Calculated properties

the reaction Rh(C2H4)2(acac)* → Rh(C2H4)2* + acac* on Rh(211) precovered with 7.9 NH per nm², 1.78 nm² cell, acac: acetylacetonate | harmonic transition-state theory on r2SCAN+rVV10//rev-vdW-DF2 (remark: the same calculation in rev-vdW-DF2 missed its lab check on clean surfaces' barriers; the slab's lower magnetic state isn't used; may be too fast, as any rise to the separated fragments isn't counted) | log10 of the forward rate constant in s⁻¹ at 200 °C: -7.1 | log10 of the forward rate constant in s⁻¹ at 300 °C: -3.6 | log10 of the forward rate constant in s⁻¹ at 400 °C: -1.1 | log10 of the reactive sticking coefficient at 300 °C, neglecting site blocking by the layer: -8.6